First-principles data

VFeCo4Ga2 in R-3m by r2SCAN meta-GGA → Fermi-level DOS projected onto V 3d orbitals (per eV per V atom) 0.55, Fermi-level DOS projected onto Fe 3d orbitals (per eV per Fe atom) 0.085, Fermi-level DOS projected onto Co 3d orbitals (per eV per Co atom) 0.20, Fermi-level DOS projected onto Ga 4s orbitals (per eV per Ga atom) 0.036, Fermi-level DOS projected onto Ga 4p orbitals (per eV per Ga atom) 0.15
Ba6Ir2Au in P-31m by r2SCAN meta-GGA → reflectance at 450 nm 38 %, reflectance at 550 nm 35 %, reflectance at 633 nm 42 %, reflectance at 650 nm 45 %
Sr5Si2N6 in C2/c, no. 15 by r2SCAN meta-GGA → cell volume per atom 16.6 Å³/atom
MoAc2LiO6 in P21/c, no. 14 by r2SCAN+U → molybdenum site moment 0.52 μB